Compound	Case	measured	Method	Remark	Highest phonon wavenumber at q = 0 (without LO–TO splitting) [cm⁻¹]
rhombohedral germanium monotelluride	ε_biax = -0.8% in the (0001) plane	unstrained GeTe (rhombohedral, R3m): highest zone-centre phonon 122 cm⁻¹ (A1 mode, Raman)	MACE-MPA-0 (machine-learned potential)	without LO-TO splitting	144